DFT results

Compound	Symmetry	Case	Method	ΔE$_{sub}$ [eV]
B2 IrGa	-	Si atom occupying a Ga lattice site (SiGa), 1 in 16	PET-OMat-S (machine-learned potential)	0.13
Li2AgSn	F-43m	Pd substituting for Ag, 1 in 8	SevenNet-l3i5 (machine-learned potential)	-0.91